compound; space group; case; theory; remark; top optical phonon [cm⁻¹]
CsNbF6 (cesium hexafluoroniobate(V)); R-3; -1.5% uniaxial strain parallel to [0001]; DFT (PBEsol); without LO-TO splitting; 657
Rh6PtNi; P-6m2; -; MACE-MPA-0 (machine-learned potential); without LO-TO splitting; 215
InAlN2; P3m1; +2% biaxial strain in the (11-20) plane, other dimensions held; DFT (PBEsol); without LO-TO splitting; 662
Sn5Si3; P3m1; -; GFN1-xTB (tight binding); without LO-TO splitting; 353